{"formula": "Se", "sg": "P3121", "xc": "PET-OMAD-S+D3(BJ) (machine-learned potential)", "remark": "doubtful: it relaxed to a cell whose proportions differ from the given one's by over 8%", "energy relative to the C2/c phase [meV/atom]": -115.7}